Relaxed structures from a DFT study of interstitial H near the interface of SiO2 on GaN(1-100)

They can include metastable forms and reference structures, such as a clean host or a free molecule. Learned potentials proposed many of the starting structures, and made any amorphous part.

A periodic cell (Ga80H5N80O70Si35, net moment 1 μB), relaxed in r2SCAN:
270
Lattice="12.7344 0 0 0 10.3688 0 -0.7418 0.9081 25.2844" pbc="T T T"
N 10.885 4.721 0.404
Ga 10.897 2.748 0.583
N 4.564 4.858 0.629
Ga 10.923 7.953 0.634
Ga 1.384 8.059 0.603
N 10.842 9.908 0.637
N 1.456 10.049 0.591
Ga 1.396 2.812 0.676
N 7.7 4.627 0.689
N 1.388 4.764 0.662
Ga 7.717 8.034 0.666
Ga 4.584 2.901 0.797
Ga 4.538 8.079 0.798
N 4.613 10.032 0.817
Ga 7.721 2.716 0.935
N 7.685 10.002 0.889
Ga 12.512 0.255 1.485
Ga 9.326 5.379 1.53
Ga 12.473 5.441 1.461
N 12.503 2.206 1.564
Ga 6.16 5.442 1.649
Ga 2.958 5.496 1.593
N 9.32 7.327 1.589
N 12.538 7.393 1.575
Ga 9.334 0.23 1.706
Ga 2.977 0.299 1.685
N 2.972 2.249 1.677
N 9.396 2.173 1.713
N 2.911 7.438 1.669
N 6.147 7.386 1.676
Ga 6.138 0.282 1.829
N 6.102 2.221 1.827
N 12.497 4.803 3.341
Ga 12.502 2.841 3.405
N 2.961 4.824 3.431
N 9.334 4.79 3.403
Ga 9.319 7.988 3.421
Ga 12.52 8.024 3.409
N 12.517 9.989 3.363
Ga 9.359 2.839 3.507
Ga 2.957 2.869 3.497
N 6.14 4.815 3.489
Ga 2.93 8.04 3.497
Ga 6.14 8.014 3.514
N 9.332 9.945 3.506
N 2.956 9.997 3.492
Ga 6.137 2.866 3.602
N 6.133 9.963 3.602
Ga 1.343 5.448 4.335
Ga 10.932 5.434 4.329
N 10.921 7.382 4.325
Ga 7.756 0.243 4.442
Ga 10.944 0.246 4.354
Ga 1.342 0.264 4.362
N 1.347 2.221 4.373
N 7.765 2.202 4.439
N 10.95 2.2 4.397
Ga 7.757 5.436 4.381
Ga 4.535 5.454 4.401
N 1.345 7.398 4.404
N 4.524 7.399 4.425
N 7.747 7.38 4.401
Ga 4.527 0.259 4.456
N 4.526 2.214 4.455
Ga 10.89 8.033 6.146
Ga 1.36 2.855 6.211
Ga 10.924 2.853 6.223
N 1.36 4.81 6.189
N 4.55 4.804 6.239
N 7.754 4.797 6.222
N 10.924 4.803 6.187
Ga 1.353 8.033 6.245
Ga 7.734 8.023 6.237
N 1.351 9.989 6.206
N 10.926 9.987 6.194
Ga 4.542 2.849 6.273
Ga 7.756 2.844 6.264
Ga 4.529 8.022 6.27
N 4.53 9.972 6.273
N 7.743 9.974 6.264
Ga 12.504 0.288 7.114
N 2.939 2.193 7.145
N 12.509 2.235 7.142
Ga 2.944 5.433 7.149
Ga 6.159 5.432 7.149
Ga 9.347 5.438 7.143
Ga 12.508 5.438 7.137
N 9.339 7.392 7.135
N 12.455 7.384 7.066
Ga 9.346 10.623 7.146
N 6.154 2.202 7.16
N 9.347 2.208 7.176
N 2.931 7.388 7.226
N 6.138 7.384 7.16
Ga 2.932 10.607 7.165
Ga 6.138 10.615 7.158
Ga 12.354 8.104 8.848
N 12.471 10.043 8.942
Ga -0.218 2.844 8.984
Ga 2.963 2.812 8.973
Ga 6.166 2.838 8.992
Ga 9.339 2.85 9.015
N -0.184 4.824 9.002
N 2.982 4.766 8.974
N 6.185 4.787 8.988
N 9.363 4.796 8.986
Ga 6.172 8.021 9
Ga 9.329 8.032 8.971
N 2.95 9.954 8.999
N 6.144 9.972 8.98
N 9.337 9.987 8.979
Ga 3.042 8.015 9.09
N 1.366 2.149 9.865
N 4.57 2.173 9.872
N 10.928 2.231 9.944
Ga 4.583 5.434 9.882
Ga 7.779 5.407 9.935
Ga 10.941 5.425 9.945
N 7.767 7.357 9.869
N 10.898 7.377 9.926
Ga 1.352 10.537 9.934
Ga 4.551 10.585 9.918
Ga 7.731 10.632 9.877
Ga 10.917 10.646 9.908
N 7.743 2.217 9.953
Ga 1.43 5.386 9.966
N 4.639 7.38 9.987
H 0.963 7.676 10.074
N 1.847 7.244 10.445
Ga 1.379 2.816 11.656
Ga 4.56 2.839 11.669
N 4.572 4.799 11.689
Ga 7.796 8.029 11.655
N 4.543 9.939 11.737
N 7.733 9.976 11.676
N 10.957 9.955 11.714
Ga 7.721 2.834 11.816
Ga 10.947 2.857 11.786
N 1.37 4.756 11.766
N 7.8 4.777 11.798
N 10.921 4.807 11.803
Ga 10.993 8.007 11.754
N 1.391 9.904 11.778
Ga 4.61 8.004 11.863
Ga 1.536 8.014 12.252
N 2.966 2.205 12.535
N -0.17 2.122 12.626
N 9.344 2.148 12.647
N 6.281 7.324 12.642
Ga 9.337 10.583 12.593
N 6.099 2.133 12.723
Ga 2.996 5.392 12.682
Ga 6.164 5.37 12.665
N 9.357 7.425 12.654
Ga -0.201 10.527 12.7
Ga 6.147 10.538 12.674
Ga 2.977 10.607 12.727
Ga -0.198 5.346 12.768
Ga 9.356 5.444 12.814
N -0.209 7.303 12.933
N 3.176 7.344 13.217
H 9.368 2.42 13.632
Si 2.904 2.844 14.18
O 2.902 4.431 14.187
O 5.992 4.398 14.191
O 6.123 9.535 14.203
O 9.212 9.778 14.195
H 2.891 10.233 14.197
Si 0.035 2.736 14.258
Si 5.766 2.824 14.332
O -0.206 4.316 14.274
Si 6.415 7.965 14.286
Si 9.257 8.182 14.263
O -0.203 9.591 14.278
Si 12.17 8.052 14.536
O 9.44 5.02 14.59
O 1.513 2.279 14.789
O 4.285 2.329 14.831
O 7.877 7.609 14.91
O 5.29 7.072 15.024
Si 3.708 7.45 14.967
O 10.629 7.736 14.968
O 11.657 1.892 15.07
O 6.693 2.14 15.427
O 3.729 8.902 15.734
O 0.202 7.36 15.772
O 2.924 6.416 15.922
Si 9.348 4.702 16.165
O 7.889 4.131 16.542
Si 11.365 2.285 16.606
O 10.368 3.522 16.59
Si 7.273 2.684 16.829
O 8.261 1.467 17.139
O 9.623 5.872 17.244
O 0.027 2.737 17.271
Si 3.92 9.172 17.335
O 10.788 1.028 17.439
Si 0.125 7.579 17.391
Si 2.822 6.416 17.55
O 0.423 9.161 17.572
O 2.814 10.305 17.686
O 1.27 6.588 17.973
O 3.65 7.724 18.033
O 5.312 9.644 18.039
O 6.283 2.901 18.071
Si 9.364 1.078 18.21
O 3.455 5.104 18.242
O 11.498 7.285 18.19
Si 1.443 9.996 18.493
Si 10.129 6.539 18.62
Si 0.426 2.514 18.819
O 9.023 10.034 18.833
O 0.8 0.971 19.067
O 1.645 3.468 19.129
O 8.953 7.518 19.135
O 9.402 2.254 19.327
O 4.146 2.77 19.403
Si 3.112 3.999 19.386
Si 5.736 2.539 19.538
Si 5.642 9.837 19.643
O 1.822 9.016 19.696
O 11.943 2.946 19.769
O 6.053 1.008 19.904
O 10.438 5.598 19.928
Si 8.561 8.894 19.859
O 6.948 8.963 20.081
Si 10.585 2.401 20.43
O 4.317 9.524 20.545
O 6.382 3.438 20.729
Si 2.908 8.754 20.842
O 3.14 4.62 20.868
O 3.258 7.195 20.889
O 10.879 0.911 20.951
O 8.157 5.35 21.144
O 5.463 5.842 21.222
O 9.43 9.082 21.231
Si 9.756 5.087 21.317
O 10.074 3.503 21.489
Si 6.681 4.808 21.53
Si 3.864 5.877 21.537
O 12.063 8.99 21.774
Si 10.716 9.912 21.797
O 2.07 9.135 22.161
O 10.339 5.776 22.699
Si 0.585 9.291 22.791
O 3.465 5.811 23.116
O 0.318 10.882 23.104
O 6.694 4.693 23.155
O 10.532 10.437 23.309
O 2.626 0.913 23.833
O 8.208 11.064 23.812
O 8.259 6.625 23.937
O 5.421 11.099 23.873
Si 9.867 6.483 24.09
O 5.619 6.834 24.12
Si 6.889 5.868 24.241
O 0.54 8.434 24.157
Si 9.742 1.053 24.276
Si 1.09 1.305 24.251
O 10.089 2.618 24.354
O 0.777 2.868 24.356
Si 4.028 6.644 24.367
O 10.433 7.943 24.352
H 7.002 8.758 24.441
Si 6.855 1.192 24.531
Si 4.025 1.326 24.492
O 4.071 2.922 24.537
O 3.469 8.126 24.513
O 6.951 2.764 24.653
H 0.681 6.015 24.981

A periodic cell (Ga80H5N80O70Si35, net moment 1 μB), relaxed in r2SCAN:
270
Lattice="12.7344 0 0 0 10.3688 0 -0.7418 0.9081 25.2844" pbc="T T T"
N 10.888 4.711 0.401
Ga 10.905 2.737 0.576
N 1.395 4.756 0.649
N 4.575 4.853 0.622
Ga 10.931 7.943 0.628
Ga 1.391 8.051 0.601
N 10.851 9.897 0.625
N 1.467 10.041 0.582
Ga 1.404 2.804 0.664
N 7.708 4.622 0.682
Ga 7.737 8.026 0.664
Ga 4.595 2.895 0.788
Ga 4.551 8.075 0.792
N 4.625 10.028 0.808
Ga 7.733 2.709 0.927
N 7.7 9.995 0.88
Ga 12.52 0.246 1.476
Ga 9.334 5.372 1.53
Ga 12.48 5.431 1.452
N 12.512 2.196 1.552
Ga 6.171 5.438 1.643
Ga 2.965 5.489 1.581
N 9.337 7.32 1.597
N 12.543 7.383 1.567
Ga 9.347 0.22 1.704
Ga 2.988 0.293 1.675
N 2.982 2.243 1.663
N 9.405 2.164 1.707
N 2.921 7.431 1.656
N 6.164 7.381 1.661
Ga 6.152 0.277 1.819
N 6.114 2.216 1.815
N 12.501 4.791 3.328
Ga 12.509 2.829 3.395
N 2.97 4.816 3.417
N 9.341 4.78 3.399
Ga 9.341 7.979 3.434
Ga 12.524 8.014 3.4
N 12.525 9.978 3.354
Ga 9.37 2.829 3.503
Ga 2.966 2.862 3.485
N 6.154 4.809 3.479
Ga 2.943 8.033 3.482
Ga 6.164 8.009 3.498
N 9.348 9.936 3.505
N 2.967 9.99 3.482
Ga 6.151 2.86 3.591
N 6.152 9.958 3.592
Ga 1.35 0.256 4.349
Ga 1.348 5.434 4.316
Ga 10.939 5.423 4.321
Ga 7.771 0.236 4.44
Ga 10.96 0.231 4.359
Ga 4.542 0.257 4.437
N 1.355 2.21 4.359
N 4.537 2.21 4.439
N 7.775 2.194 4.434
N 10.96 2.186 4.392
Ga 4.548 5.449 4.38
Ga 7.767 5.43 4.378
N 1.352 7.385 4.379
N 4.548 7.394 4.391
N 7.763 7.374 4.405
N 10.944 7.372 4.35
Ga 1.36 2.84 6.197
Ga 10.935 2.833 6.217
N 1.36 4.795 6.17
N 4.563 4.8 6.218
N 7.758 4.793 6.221
N 10.923 4.786 6.174
Ga 1.365 8.02 6.209
Ga 4.561 8.026 6.224
Ga 7.756 8.018 6.244
Ga 10.929 8.014 6.184
N 1.365 9.976 6.194
N 10.944 9.969 6.205
Ga 4.555 2.849 6.254
Ga 7.766 2.84 6.258
N 4.549 9.976 6.255
N 7.76 9.969 6.265
N 2.949 2.199 7.125
N 12.517 2.193 7.136
Ga 2.953 5.432 7.106
Ga 6.161 5.437 7.14
Ga 9.352 5.428 7.139
Ga 12.504 5.421 7.111
N 2.967 7.385 7.131
N 12.506 7.374 7.123
Ga -0.21 10.613 7.132
Ga 2.947 10.618 7.134
Ga 6.151 10.617 7.147
Ga 9.363 10.612 7.149
N 6.161 2.205 7.155
N 9.355 2.198 7.175
N 6.148 7.388 7.159
N 9.36 7.381 7.151
Ga 2.963 2.83 8.947
N 2.96 4.786 8.944
Ga -0.258 8.03 8.935
Ga -0.23 2.821 8.964
Ga 9.34 2.844 9.01
Ga 6.165 2.858 8.981
N -0.243 4.775 8.959
N 6.163 4.811 8.988
N 9.346 4.795 8.988
Ga 3.008 8.041 8.954
Ga 6.143 8.028 9.001
Ga 9.358 8.024 8.984
N -0.212 9.97 8.977
N 2.965 9.978 8.972
N 6.148 9.979 8.975
N 9.355 9.979 8.992
N 1.372 7.348 9.743
Ga 1.358 5.407 9.845
N 1.37 2.163 9.854
N 4.566 2.202 9.864
N 7.739 2.229 9.95
N 10.929 2.2 9.94
Ga 7.763 5.421 9.928
Ga 10.925 5.417 9.937
Ga 4.546 5.46 9.868
N 7.759 7.374 9.876
Ga 1.385 10.553 9.927
Ga 4.558 10.612 9.893
Ga 7.735 10.641 9.866
Ga 10.947 10.614 9.908
N 4.535 7.412 9.983
N 10.954 7.375 9.952
H 1.363 7.696 10.702
Ga 1.384 2.894 11.614
Ga 4.561 2.893 11.653
N 1.351 4.869 11.688
N 4.545 4.852 11.686
Ga 7.77 8.053 11.66
N 4.545 9.995 11.721
N 7.721 9.999 11.671
Ga 7.71 2.868 11.805
Ga 10.934 2.87 11.765
N 7.78 4.811 11.799
N 10.891 4.811 11.8
Ga 10.982 8 11.784
N 1.405 9.934 11.787
N 10.966 9.957 11.753
Ga 4.548 8.062 11.864
N 2.958 2.279 12.523
N -0.156 2.167 12.606
N 9.336 2.177 12.636
N 6.236 7.372 12.645
Ga 9.319 10.618 12.57
N 6.091 2.178 12.727
Ga -0.221 5.341 12.747
Ga 6.14 5.417 12.652
Ga 2.954 5.487 12.65
N 9.335 7.463 12.687
Ga -0.201 10.591 12.664
Ga 6.144 10.581 12.669
Ga 3.009 10.695 12.696
Ga 9.333 5.47 12.819
Ga 1.419 8.331 12.913
N -0.3 7.251 13.012
N 3.13 7.418 13.323
H 9.36 2.439 13.624
O 2.833 4.507 14.148
Si 0.047 2.744 14.249
Si 2.895 2.923 14.164
O 5.99 4.457 14.19
O 0.124 9.411 14.199
O 6.078 9.581 14.203
O 9.17 9.856 14.189
H 2.92 10.267 14.162
Si 5.764 2.884 14.329
O -0.234 4.314 14.266
Si 6.384 8.014 14.289
Si 9.215 8.261 14.273
O 9.409 5.102 14.609
Si 12.125 7.975 14.607
O 1.527 2.317 14.787
O 4.273 2.421 14.826
O 7.846 7.681 14.924
O 11.72 1.809 15.044
Si 3.72 7.457 15.046
O 5.301 7.103 15.068
O 10.582 7.913 15.054
O 6.682 2.197 15.432
O 0.123 7.261 15.841
O 3.71 8.917 15.789
O 2.943 6.412 15.994
Si 9.344 4.694 16.162
O 10.313 3.434 16.448
Si 11.339 2.229 16.561
O 7.885 4.159 16.597
Si 7.254 2.705 16.85
O 8.216 1.463 17.154
O -0.047 2.741 17.276
O 9.728 5.811 17.266
O 10.748 0.969 17.374
Si 3.921 9.186 17.385
Si 0.127 7.546 17.456
Si 2.837 6.415 17.621
O 0.467 9.128 17.55
O 2.826 10.328 17.74
O 1.278 6.565 18.034
O 6.254 2.903 18.088
O 3.644 7.741 18.089
O 5.326 9.642 18.062
Si 9.346 1.055 18.19
O 3.482 5.106 18.302
O 11.508 7.305 18.28
Si 1.439 9.991 18.507
Si 10.143 6.518 18.653
Si 0.402 2.508 18.81
O 9.004 10.019 18.831
O 0.745 0.955 19.041
O 1.656 3.434 19.065
O 8.941 7.491 19.116
O 9.442 2.248 19.284
Si 3.102 3.976 19.411
O 4.141 2.752 19.454
Si 5.733 2.523 19.561
O 1.804 9.023 19.721
Si 5.65 9.822 19.669
O 11.961 2.95 19.807
O 6.06 0.993 19.925
Si 8.562 8.868 19.856
O 10.434 5.58 19.959
O 6.952 8.939 20.099
Si 10.588 2.385 20.426
O 4.317 9.501 20.557
O 6.398 3.412 20.746
O 10.872 0.887 20.929
O 3.078 4.597 20.894
O 3.241 7.171 20.88
Si 2.904 8.734 20.852
O 8.144 5.341 21.156
O 5.431 5.796 21.208
O 9.447 9.049 21.216
Si 9.74 5.06 21.337
O 10.042 3.47 21.484
Si 6.668 4.791 21.539
Si 3.835 5.85 21.541
O 12.073 8.976 21.767
Si 10.723 9.892 21.787
O 2.078 9.11 22.177
O 10.34 5.74 22.711
Si 0.588 9.276 22.794
O 3.457 5.806 23.122
O 0.327 10.869 23.097
O 6.675 4.687 23.16
O 10.538 10.428 23.294
O 2.637 0.908 23.823
O 8.218 11.055 23.798
O 8.263 6.609 23.922
O 5.434 11.094 23.864
Si 9.868 6.468 24.093
O 5.623 6.836 24.109
Si 1.1 1.295 24.243
Si 6.889 5.866 24.24
O 0.533 8.419 24.157
Si 9.751 1.043 24.267
O 10.1 2.608 24.343
O 0.784 2.858 24.344
O 10.431 7.932 24.342
Si 4.034 6.643 24.366
H 7.043 8.745 24.439
Si 6.868 1.185 24.523
Si 4.037 1.32 24.483
O 4.084 2.917 24.526
O 3.475 8.125 24.506
O 6.971 2.757 24.644
H 0.686 6.009 24.969

A periodic cell (Ga80H5N80O70Si35, charge +1), relaxed in r2SCAN:
270
Lattice="12.7344 0 0 0 10.3688 0 -0.7418 0.9081 25.2844" pbc="T T T"
N 10.891 4.712 0.408
Ga 10.903 2.74 0.581
N 4.57 4.849 0.628
Ga 10.93 7.946 0.63
Ga 1.392 8.052 0.596
N 10.85 9.899 0.638
N 1.463 10.041 0.593
Ga 1.403 2.804 0.672
N 7.707 4.618 0.692
N 1.395 4.756 0.661
Ga 7.727 8.026 0.67
Ga 4.591 2.893 0.794
Ga 4.547 8.071 0.795
N 4.621 10.024 0.821
Ga 7.728 2.707 0.935
N 7.695 9.993 0.895
Ga 12.519 0.248 1.477
Ga 9.332 5.37 1.525
Ga 12.478 5.433 1.451
N 12.51 2.197 1.566
Ga 6.167 5.435 1.645
Ga 2.966 5.489 1.585
N 9.332 7.319 1.6
N 12.545 7.384 1.576
Ga 9.343 0.221 1.706
Ga 2.985 0.292 1.68
N 2.979 2.242 1.678
N 9.403 2.164 1.718
N 2.918 7.43 1.67
N 6.156 7.378 1.68
Ga 6.146 0.275 1.828
N 6.109 2.214 1.83
N 12.503 4.796 3.341
Ga 12.509 2.834 3.4
N 2.967 4.82 3.432
N 9.339 4.782 3.408
Ga 9.329 7.981 3.424
Ga 12.53 8.019 3.399
N 12.524 9.983 3.367
Ga 9.364 2.831 3.507
Ga 2.966 2.864 3.493
N 6.146 4.811 3.493
Ga 2.941 8.036 3.489
Ga 6.15 8.008 3.512
N 9.344 9.937 3.515
N 2.964 9.992 3.495
Ga 6.144 2.861 3.6
N 6.143 9.957 3.608
Ga 1.349 5.44 4.325
Ga 10.938 5.421 4.321
N 10.939 7.372 4.339
Ga 7.764 0.238 4.443
Ga 10.956 0.24 4.354
Ga 1.351 0.263 4.352
N 1.353 2.217 4.376
N 7.772 2.196 4.446
N 10.958 2.193 4.404
Ga 7.763 5.43 4.38
Ga 4.542 5.451 4.396
N 1.351 7.392 4.404
N 4.532 7.397 4.428
N 7.757 7.375 4.413
Ga 4.536 0.258 4.452
N 4.532 2.212 4.46
Ga 10.896 8.024 6.136
Ga 10.928 2.844 6.222
Ga 1.367 2.852 6.206
N 1.362 4.808 6.189
N 4.551 4.807 6.244
N 7.756 4.796 6.23
N 10.926 4.798 6.189
Ga 1.381 8.04 6.223
Ga 7.739 8.021 6.242
N 1.365 9.99 6.209
N 10.944 9.975 6.212
Ga 7.76 2.841 6.264
Ga 4.549 2.853 6.271
Ga 4.541 8.027 6.263
N 4.539 9.976 6.277
N 7.753 9.97 6.274
Ga -0.208 0.286 7.112
Ga 2.946 5.44 7.143
Ga 9.348 5.429 7.144
Ga 12.511 5.41 7.127
N 9.357 7.387 7.15
N 12.5 7.373 7.104
Ga 9.353 10.62 7.149
N 2.944 2.207 7.152
N 6.158 2.204 7.167
N 9.353 2.203 7.183
N 12.514 2.223 7.153
Ga 6.16 5.434 7.15
N 2.935 7.396 7.218
N 6.141 7.386 7.172
Ga 2.946 10.624 7.159
Ga 6.146 10.617 7.16
Ga 12.183 8.145 8.761
Ga -0.221 2.845 8.984
Ga 2.959 2.836 8.974
Ga 6.165 2.845 8.993
Ga 9.337 2.846 9.018
N -0.211 4.819 8.992
N 2.952 4.801 8.984
N 6.172 4.797 8.995
N 9.355 4.798 8.995
Ga 6.144 8.023 9.009
Ga 9.302 8.03 8.979
N -0.225 9.989 8.968
N 2.953 9.977 8.997
N 6.145 9.972 8.988
N 9.352 9.981 8.99
Ga 3.011 8.047 9.06
N 1.362 2.164 9.87
N 4.564 2.19 9.873
N 10.933 2.222 9.946
Ga 1.379 5.417 9.941
Ga 4.566 5.439 9.886
Ga 7.766 5.402 9.944
N 7.754 7.358 9.877
N 10.939 7.375 9.945
Ga 4.556 10.602 9.92
Ga 7.732 10.636 9.884
Ga 10.924 10.646 9.929
N 7.742 2.22 9.957
Ga 10.929 5.404 9.953
N 4.573 7.39 9.995
Ga 1.385 10.568 9.954
H 0.752 7.885 10.209
N 1.615 7.348 10.28
Ga 4.561 2.847 11.675
Ga 1.381 2.85 11.658
N 1.371 4.807 11.745
N 4.57 4.806 11.691
Ga 7.788 8.038 11.665
N 4.541 9.956 11.738
N 7.733 9.982 11.681
N 10.962 9.96 11.728
Ga 7.719 2.838 11.824
Ga 10.948 2.858 11.794
N 7.796 4.78 11.803
N 10.92 4.809 11.806
Ga 10.987 8.018 11.791
N 1.392 9.913 11.782
Ga 4.604 8.024 11.866
Ga 1.518 8.033 12.268
N 2.96 2.222 12.534
N -0.162 2.141 12.625
N 6.269 7.332 12.632
Ga 9.332 10.591 12.606
N 6.097 2.14 12.726
N 9.345 2.154 12.652
Ga 3 5.395 12.682
Ga 6.16 5.377 12.67
N 9.35 7.427 12.654
Ga -0.197 10.548 12.716
Ga 6.147 10.549 12.682
Ga 2.982 10.625 12.736
Ga -0.201 5.358 12.774
Ga 9.351 5.442 12.825
N -0.214 7.314 12.937
N 3.153 7.353 13.184
H 9.371 2.427 13.637
Si 2.899 2.853 14.185
O 2.883 4.44 14.184
O 5.986 4.405 14.193
O 6.113 9.537 14.201
O 9.197 9.778 14.199
H 2.886 10.241 14.201
Si 0.036 2.746 14.266
Si 5.765 2.831 14.341
O -0.194 4.328 14.272
Si 6.4 7.967 14.283
Si 9.245 8.183 14.27
O -0.192 9.597 14.281
O 9.462 5.023 14.591
Si 12.167 8.063 14.554
O 1.511 2.28 14.79
O 4.281 2.338 14.829
O 7.861 7.601 14.901
O 5.263 7.067 14.994
Si 3.686 7.461 14.963
O 10.622 7.745 14.964
O 11.651 1.898 15.06
O 6.69 2.138 15.427
O 3.721 8.911 15.72
O 0.193 7.363 15.779
O 2.896 6.425 15.904
Si 9.359 4.699 16.17
O 7.898 4.124 16.521
Si 11.368 2.276 16.608
O 10.381 3.522 16.592
Si 7.281 2.68 16.83
O 8.268 1.46 17.128
O 9.626 5.872 17.244
O 0.038 2.714 17.26
Si 3.915 9.175 17.33
O 10.788 1.015 17.428
Si 0.119 7.582 17.405
Si 2.812 6.414 17.541
O 0.418 9.164 17.574
O 2.807 10.305 17.677
O 1.264 6.586 17.973
O 3.648 7.721 18.011
O 5.309 9.643 18.03
O 6.299 2.909 18.072
Si 9.364 1.064 18.206
O 3.45 5.099 18.218
O 11.491 7.289 18.196
Si 1.442 9.995 18.497
Si 10.126 6.534 18.628
Si 0.43 2.51 18.816
O 9.023 10.016 18.818
O 0.807 0.97 19.078
O 1.645 3.471 19.121
O 8.945 7.504 19.14
O 9.402 2.237 19.323
O 4.149 2.77 19.382
Si 3.114 3.998 19.371
Si 5.738 2.539 19.533
Si 5.642 9.837 19.636
O 1.826 9.007 19.689
O 11.938 2.944 19.75
O 6.056 1.007 19.892
O 10.441 5.589 19.929
Si 8.558 8.887 19.857
O 6.946 8.961 20.075
Si 10.588 2.39 20.423
O 4.316 9.528 20.537
O 6.377 3.433 20.731
Si 2.911 8.751 20.838
O 10.891 0.903 20.947
O 3.152 4.622 20.852
O 3.269 7.194 20.883
O 8.162 5.337 21.149
O 5.474 5.843 21.224
O 9.431 9.081 21.225
Si 9.761 5.074 21.318
O 10.079 3.49 21.486
Si 6.684 4.801 21.532
Si 3.873 5.874 21.529
O 12.065 8.979 21.773
Si 10.72 9.904 21.79
O 2.073 9.128 22.158
O 10.345 5.762 22.701
Si 0.588 9.28 22.787
O 3.475 5.805 23.11
O 0.321 10.87 23.106
O 6.694 4.686 23.158
O 10.537 10.428 23.306
O 2.632 0.901 23.837
O 8.215 11.052 23.817
O 8.266 6.616 23.944
O 5.429 11.085 23.879
Si 9.874 6.472 24.087
O 5.626 6.832 24.131
Si 1.097 1.295 24.247
Si 6.894 5.861 24.241
O 0.545 8.423 24.155
Si 9.749 1.044 24.272
O 10.097 2.609 24.356
O 0.784 2.858 24.357
Si 4.034 6.637 24.362
O 10.443 7.931 24.355
H 7.023 8.745 24.447
Si 6.863 1.182 24.533
Si 4.033 1.315 24.491
O 4.079 2.911 24.539
O 3.471 8.117 24.516
O 6.96 2.754 24.657
H 0.688 6.006 24.979
